HSE predicts that a (1 0 0)-oriented Sr<sub>4</sub>PbSe<sub>5</sub> surface (I4/m) (4.9 Å slab) has an electron affinity χ of 2.94 eV.
HSE predicts that a neutral Al-on-Ga antisite defect in RuGa<sub>2</sub>Al<sub>6</sub> (P31m) (27-site supercell, all Δμ = 0 relative to the elemental phases) (remark: doubtful: it includes the strain energy of another functional's geometry) has a defect formation energy of 0.22 eV.
HSE gives a neutral Ru-on-Ir antisite in Hf3Ru2Ir (P4/mmm) (24-atom cell, from the pure elements) (remark: doubtful: it includes the strain energy of another functional's geometry) a defect formation energy of -0.10 eV.
HSE gives Pd on the P site (site 1 of 4) in beta-ZnP<sub>2</sub> (on 1 of 32 sublattice sites) a ΔE<sub>sub</sub> of 1.49 eV.
DFT-LDA predicts that the (0001) surface of BaMg3 (P63/mmc) (5.4 Å film) (remark: doubtful) has an electronic DOS in a window of about ±0.2 eV centered on the Fermi energy of 0.787 states/eV per atom.
GGA-PBEsol predicts that the (10-10) surface of Ba2RhNi2 (R-3m) (3.7 Å film) (remark: doubtful: a label or description may not fit the structure that was computed) has a slab thickness between the outermost nuclei of 5.715 Å.
GGA-PBEsol gives neutral Li at an interstitial site in Ba<sub>3</sub>InS<sub>4</sub>Cl (I4/mcm) (periodic cell with 36 atoms) a net μ<sub>spin</sub> per cell of 1 Bohr magnetons and a largest on-site spin moment of 0.142 Bohr magnetons.
PET-OMAD-S (machine-learned potential) predicts that the (10-10) surface of LaScCu4 (P6/mmm) (3.7 Å film) has a surface formation energy of 1.55 J/m².
rVV10 gives Rh8Pd (I4/mmm) (remark: doubtful: it includes the strain energy of another functional's geometry) a formation enthalpy of 0.06 eV/atom.
r²SCAN gives the (100) surface of Ni2Si (P4/nmm) (8.5 Å film) an avg. NN distance r<sub>NN</sub> of 2.235 Å, a slab thickness between the outermost nuclei of 6.916 Å and a shortest interatomic contact of 2.215 Å.
DFT-LDA predicts that the (100) surface of SrScSn (P4/nmm) (4.8 Å film) has a vacuum work function of 2.83 eV.
GGA-PBEsol gives a neutral missing In atom (site 3 of 3) in Au<sub>2</sub>In<sub>3</sub>Sn (P-4m2) (periodic cell with 24 atoms) an electronic DOS in a window of about ±0.4 eV centered on the Fermi energy of 0.345 states/eV per atom.
PBEsol+DMFT predicts that Rh on the Ir site (next to 12 Ir) in Ir<sub>3</sub>Cu (P4/mmm) (doped with 8.33% rhodium) has a largest paramagnetic-state d-shell local moment at long times of 0.065 Bohr magnetons and a highest instantaneous on-site magnetic moment of the d electrons of 1.291 Bohr magnetons.
r²SCAN+SOC predicts that a neutral missing Zn atom (8-fold site) in Ca<sub>2</sub>Zn<sub>3</sub>Ga<sub>4</sub>Sn (P-4m2) (30-site supercell, all Δμ = 0 relative to the elemental phases) has a defect formation energy of 0.38 eV.
r²SCAN gives a neutral Mo vacancy in TiMo2NbS8 (Imm2) (24-atom cell) a largest on-site spin moment of 0.413 Bohr magnetons.
HSE12s gives SrAgAlGa<sub>5</sub> (P4mm) a volume per atom of 20.9 Å³ per atom.
HSE predicts that a (11-20)-oriented Hf<sub>2</sub>ZnC surface (R-3m) (8.1 Å slab) has a calculated bandgap of 0.00 eV.
r²SCAN gives Al on the S site in InS (Pnnm) (on 1 of 16 sublattice sites) a calculated electronic gap between occupied and empty levels of 0.000 eV.
GGA-PBEsol predicts that a neutral missing W atom (next to 2 Mo, 1 Nb and 5 W) in NbW<sub>5</sub>Mo<sub>2</sub> (C2/m) (periodic cell with 24 atoms) has an electronic DOS in a window of about ±0.4 eV centered on the Fermi energy of 0.595 states/eV per atom.
HSE gives Rb<sub>2</sub>K<sub>2</sub>Cd<sub>2</sub>SnSi (Amm2) (remark: doubtful: it includes the strain energy of another functional's geometry) an enthalpy of mixing ΔH<sub>mix</sub> from the Amm2 end members RbKCdSn and RbKCdSi of 0.969 meV atom⁻¹.
r²SCAN+rVV10 gives Cl on the C site in Ni<sub>6</sub>In<sub>2</sub>C (P4/mmm) (on 1 of 4 sublattice sites) (remark: doubtful: it includes the strain energy of another functional's geometry) a ΔE<sub>sub</sub> of 1.41 eV.
vdW-DF3-opt2 predicts that Pd<sub>4</sub>GaAl<sub>3</sub> (R3) has an electronic DOS in a window of about ±0.4 eV centered on the Fermi energy of 0.274 states/eV per atom.
r²SCAN predicts that a (0 0 1)-oriented AgCu<sub>4</sub> surface (C2/m) (4.1 Å slab) has a vacuum work function of 4.31 eV.
MACE-MPA-0 (machine-learned potential) gives a (1 1 0)-oriented Ge<sub>3</sub>Si surface (I-42d) (4.0 Å slab, dangling bonds saturated with H) an excess energy per unit surface area vs. the bulk and free H<sub>2</sub> molecules of 0.200 J/m².
HSE gives a (11-20)-oriented Mg<sub>2</sub>CdHgTe<sub>4</sub> surface (P3m1) (4.6 Å slab) an avg. NN distance r<sub>NN</sub> of 2.737 Å, a slab thickness between the outermost nuclei of 2.829 Å and a shortest interatomic contact of 2.722 Å.
GGA-PBEsol predicts that N on the O site (4-fold site) in BaCO<sub>3</sub> (Imm2) (on 1 of 18 sublattice sites) has a net μ<sub>spin</sub> per cell of 1 Bohr magnetons and a largest on-site spin moment of 0.518 Bohr magnetons.
r²SCAN+SOC gives a neutral missing Pt atom in Y<sub>5</sub>Pt<sub>2</sub>Ag (I4/mcm) (32-site supercell, all Δμ = 0 relative to the elemental phases) a defect formation energy of 3.51 eV.
SG4 predicts that Ga on the Al site (next to 3 Al, 3 Co, 3 Cu and 2 Ir) in IrCo<sub>2</sub>Cu<sub>2</sub>Al<sub>5</sub> (C2/m) (on 1 of 15 sublattice sites) has a ΔE<sub>sub</sub> of 0.34 eV.
HSE predicts that a neutral N-on-C antisite defect (next to 1 H) in a sheet of CuC<sub>3</sub>NH<sub>4</sub>I (periodic cell with 40 atoms) (remark: doubtful) has a valence band maximum below the vacuum level of 5.02 eV.
HSE predicts that a (0 0 1)-oriented Ba<sub>3</sub>SnCl<sub>2</sub> surface (Immm) (13.7 Å slab) has a calculated minimum vertical band gap of 0.485 eV.
GFN1-xTB (tight binding) predicts that AlGa4NP4 (Cm) has a Voigt–Reuss–Hill shear modulus of 39.82 GPa, a Young's modulus (Voigt–Reuss–Hill average) of 100.6 GPa, a highest Γ-point phonon frequency of the simulation cell of 475.2 cm-1, an enthalpy of mixing ΔH<sub>mix</sub> from the Imm2 end members Ga<sub>5</sub>NP<sub>4</sub> and Al<sub>5</sub>NP<sub>4</sub> of -36.30 meV atom⁻¹, a ν<sub>VRH</sub> of 0.263 and an empirical-model Hv of 6.013 GPa.
r²SCAN gives Ti3Mo3Ge2Si (P-62m) a formation enthalpy of -0.55 eV/atom.